Computed values

Sb3InGa2Se6Te3, sheet / LDA (remark: doubtful) / electron affinity: 4.51 eV
(100) Pt2InAs surface in Pmn21, film thickness 5.5 Å / r²SCAN+rVV10 / density of states within about 0.2 eV of the Fermi level: 0.487 states/eV per atom
ScSbSeTe2, neutral antisite Te on the Se sublattice (TeSe) in a sheet, 35 atoms per supercell / r²SCAN (remark: doubtful) / ionization potential: 5.22 eV
AcN in P63mc, O substituting for N, 1 in 24 / r²SCAN / lattice constant a: 4.273 Å / lattice constant c: 6.323 Å / mean distance from the doped site to its 4 nearest neighbours: 2.555 Å / change in volume per atom: 0.141 %
(11-20) InAlAsSb surface in P3m1, film thickness 6.5 Å / PBEsol / surface energy: 0.55 J/m²
FeCo2 in P-3m1 / PBE / lattice constant a: 2.514 Å / lattice constant c: 6.192 Å / density: 8.511 g/cm³ / mean distance to the nearest neighbour: 2.486 Å / shortest distance between two atoms: 2.473 Å
Fe2Ni3 in C2/m / EAM (force field) / bulk modulus: 176 GPa
HfSeTe, neutral missing Te atom (VTe) in a sheet, 36-atom simulation cell, biaxially strained in-plane by +4.8% / PBE / calculated widest gap near the Fermi level: 0.805 eV / calculated gap between filled and empty levels: 0.000 eV
tetrapalladium sulfide in P-421c, neutral missing S atom (VS), 40 atoms per supercell / PBEsol / density of states within about 0.4 eV of the Fermi level: 0.718 states/eV per atom
mu-Ta6Fe7 / r²SCAN (remark: doubtful) / energy of formation: -0.08 eV per atom
BeGeAsP in Pm, neutral P vacancy (next to 3 Be and 1 Ge), 32-atom cell / PBE / density of states within about 0.4 eV of the Fermi level: 0.117 states/eV per atom
TiWO5 in Pmn21, (100) surface, 7.6 Å film / r²SCAN (remark: doubtful: it includes the strain energy of another functional's geometry) / surface energy: 0.59 J/m²